We ran DFT-HSE06 on a (010) slab of UReB4 (uranium rhenium boride) [Cmmm, No. 65] (film thickness 4.6 Å) and found that its density of states within about 0.2 eV of the Fermi level is 0.330 states/eV per atom.
When Nb_Sc in ScTiCo2 intermetallic [P4/mmm, No. 123] (1 out of 8) is calculated with DFT-PBEsol, the density of states within about 0.4 eV of the Fermi level is 0.892 states/eV per atom, the spin polarisation near the Fermi level is 7.97 %, the net spin moment of the cell is 7.514 μB and the largest spin moment on one atom is 0.625 μB.